Simulation summary

According to r2SCAN meta-GGA, an O atom (of a hydroxyl; neighbours Zn at 2.02 Å (which has 4 O), Ga at 2.16 Å (5 O), In at 2.32 Å (6 O); H at 0.991 Å; 0.99 Å from the defect) at interstitial H (charge +1; as a hydroxyl; nearest metals Zn at 2.4 Å, Zn at 2.5 Å, In at 2.6 Å, Ga at 2.9 Å and In at 3.0 Å) in melt-quenched amorphous InGaZnO$_4$ (quench rate 3 K/ps) (remark: not checked against measurements; a learned potential made the glass; includes a lasting rearrangement of the glass; without the cell's charged background, about 0.2 eV higher per unit of positive charge; with the core hole its sign may differ) has an initial-state O 1s binding-energy shift (relative to its element's mean in the defect-free film) of 0.67 eV and an initial-state O 1s binding-energy shift (relative to the same atom without the defect) of 0.69 eV.